Calculations on monoclinic In₃AlGaN₂As₃ in Cm, #8 with LAK (remark: doubtful: it includes the strain energy of another functional's geometry) yield an energy of mixing from In3Al2N2As3 and In3Ga2N2As3 in the Cm structure of -20.10 meV/atom.